Calculated properties

MgGeP₂(001)/BaSnO₃(100) heterostructure by r2SCAN+rVV10 with HSE06 band edges => valence offset (film less substrate) 2.12 eV, conduction offset (film less substrate) 1.62 eV
KO(110)/RuSi(110) heterostructure by r2SCAN+rVV10 with HSE06 band edges => valence offset (film less substrate) -1.45 eV, conduction offset (film less substrate) 2.09 eV
AlN(112̄0)/cubic C(110) heterostructure by r2SCAN+rVV10 with HSE06 band edges => valence offset (film less substrate) -2.17 eV, conduction offset (film less substrate) -1.83 eV
Na₃Sb(0001)/Y₂SiO₅(111̄) heterostructure, lattice match 2 by r2SCAN+rVV10 with HSE06 band edges => valence offset (film less substrate) 4.08 eV, conduction offset (film less substrate) -1.59 eV
Sb₂S₃(100)/AlInAs₂(001) [zincblende (100)] heterostructure by r2SCAN+rVV10 with HSE06 band edges => valence offset (film less substrate) -1.35 eV, conduction offset (film less substrate) -0.959 eV
K₃OI(100)/Si(100) heterostructure, lattice match 4 by r2SCAN+rVV10 with HSE06 band edges => valence offset (film less substrate) -0.701 eV, conduction offset (film less substrate) 0.539 eV
CdCN₂(011̄2)/Ba₄As₂O(001) heterostructure by r2SCAN+rVV10 with HSE06 band edges => valence offset (film less substrate) -1.00 eV, conduction offset (film less substrate) 1.46 eV
Al₄C₃(0001)/MoSe₂(0001) heterostructure by r2SCAN+rVV10 with HSE06 band edges => valence offset (film less substrate) 0.608 eV, conduction offset (film less substrate) 1.35 eV
CuGaS₂(110)/BaSnO₃(110) heterostructure by r2SCAN+rVV10 with HSE06 band edges => valence offset (film less substrate) 2.34 eV, conduction offset (film less substrate) 1.94 eV
BaMoO₄(101)/ferroelectric orthorhombic ZrO₂(100) heterostructure by r2SCAN+rVV10 with HSE06 band edges => valence offset (film less substrate) -0.189 eV, conduction offset (film less substrate) -0.165 eV
RbErS₂(0001)/cubic ZrO₂(111) heterostructure by r2SCAN+rVV10 with HSE06 band edges (remark: 4f levels left out) => valence offset (film less substrate) 4.38 eV, conduction offset (film less substrate) 2.55 eV
AgIn₅Se₈(001)/Si(100) heterostructure by r2SCAN+rVV10 with HSE06 band edges => valence offset (film less substrate) -0.279 eV, conduction offset (film less substrate) -0.213 eV
MgTe(101̄0)/CaTe(100) heterostructure by r2SCAN+rVV10 with HSE06 band edges => valence offset (film less substrate) -0.391 eV, conduction offset (film less substrate) 0.698 eV
Pm-3m Sr3BiN(110) on F-43m SiC(110) by r2SCAN+rVV10 with HSE06 band edges => valence offset (film less substrate) 1.06 eV, conduction offset (film less substrate) -0.437 eV
PtF₄(110)/Si(111) heterostructure by r2SCAN+rVV10 with HSE06 band edges => valence offset (film less substrate) -1.25 eV, conduction offset (film less substrate) 0.933 eV
PrOI(001)/SrCuAs(101̄0) heterostructure by r2SCAN+rVV10 with HSE06 band edges (remark: 4f levels left out) => valence offset (film less substrate) -3.73 eV, conduction offset (film less substrate) 0.0671 eV
Ba₂ZrO₄(110)/Si₂N₂O(100) heterostructure, lattice match 2 by r2SCAN+rVV10 with HSE06 band edges => valence offset (film less substrate) 0.264 eV, conduction offset (film less substrate) -1.78 eV
SrN₂O₆(100)/RuS₂(100) heterostructure by r2SCAN+rVV10 with HSE06 band edges => valence offset (film less substrate) -2.86 eV, conduction offset (film less substrate) 1.17 eV
Pnma YScO3(100) on Pm-3m LaAlO3(110) by r2SCAN+rVV10 with HSE06 band edges => valence offset (film less substrate) -0.299 eV, conduction offset (film less substrate) 1.13 eV
VFeSb(110)/tetragonal PbTiO₃(100) heterostructure by r2SCAN+rVV10 with HSE06 band edges => valence offset (film less substrate) 1.71 eV, conduction offset (film less substrate) 0.300 eV
Cs₂TeCl₆(100)/Si(100) heterostructure, lattice match 4 by r2SCAN+rVV10 with HSE06 band edges => valence offset (film less substrate) -1.20 eV, conduction offset (film less substrate) 0.869 eV
Pnma CaTiO3(010) on I41/amd TiO2(101), fit 3 by r2SCAN+rVV10 with HSE06 band edges => valence offset (film less substrate) 1.39 eV, conduction offset (film less substrate) 1.72 eV
Na₂PtO₂(011)/Zn₂SnO₄(101) [spinel (111)] heterostructure by r2SCAN+rVV10 with HSE06 band edges => valence offset (film less substrate) 1.61 eV, conduction offset (film less substrate) 1.98 eV
Fm-3m Ar(111) on P63/mmc GaSe(0001) by r2SCAN+rVV10 with HSE06 band edges => valence offset (film less substrate) -5.56 eV, conduction offset (film less substrate) 3.05 eV